First-principles data

crystal & symmetry & system & method & remark & result \\
\hline
GaP & F$\bar{4}$3m & substitutional Ge on the P site at a perfect screw dislocation, Burgers vector 1/2⟨110⟩, line along ⟨110⟩, core structure: glide set, reconstructed with a double period, one defect per 15.4 Å of line & DFT (r2SCAN) & - & d$_{NN}$(Ge) at the dislocation core, q = -1 2.37 angstrom; Löwdin Q(Ge), core site, charge state -1 -0.04 e; distance of the lowest-energy site from the dislocation core centre, charge state -1 0.6 angstrom; excess Voronoi cell volume in the defect-free core at its preferred segregation site (charge state -1) 1.3 % \\
isolated neutral Cl–Ir atom pair & - & lowest electronic state found, the interaction energy over the bare nuclei's repulsion & scalar-relativistic r²SCAN & not checked against measurements & screening function φ(0.3 Å) 0.121; screening function φ(0.35 Å) 0.0948; screening function φ(0.4 Å) 0.0749; screening function φ(0.45 Å) 0.0594; screening function φ(0.5 Å) 0.0476; screening function φ(0.6 Å) 0.0316 \\
bare W(110) & - & reaction Hf(NMe2)4 → C8H23HfN4* + H* (by C-H scission; Hf(NMe2)4 = tetrakis(dimethylamido)hafnium) at a full inhibitor layer of thiophene (bound by thiophene → C4H4S*; 2.7 per nm²), less one molecule per cell,, 1.48 nm² cell & r²SCAN+rVV10 & - & Bader net atomic charge of the reacting W at the saddle point 0.26 e; Bader net atomic charge of the reacting C at the saddle point 0.30 e; Bader net atomic charge of the reacting H at the saddle point -0.27 e \\
bare NiSi(010), in the setting Pnma, whose b is the shortest axis & - & Br atom (bonded to H, and to Ni of the surface) of intact adsorbed HBr, coverage 0.89 per nm² & PBEsol ΔSCF on r²SCAN+rVV10 geometries & not checked against measurements; the thin slab distorts; the surface is metastable, as it has a lower form; at best metastable, as a reacted form is lower & Br 3d5/2 binding energy shift relative to Br bonded to H in gas-phase HBr (work function of the adsorbate-free surface added) -1.97 eV \\